[MACE-MPA-0 (machine-learned potential)] Y-Ir-Cu compound Y₂Ir₃Cu [R-3m]: bulk modulus B = 165 GPa
[SevenNet-0 (machine-learned potential)] barium calcium gold silicide BaCaAu₄Si₄ [Cmmm]: bulk modulus B = 83 GPa
[HSE06] Ta-Nb-W compound Ta₃NbW₄ [P4/mmm]: bulk modulus B = 259 GPa
[GGA-PBEsol] Ba-Mg-Al compound BaMgAl [I4/mmm]: bulk modulus B = 26 GPa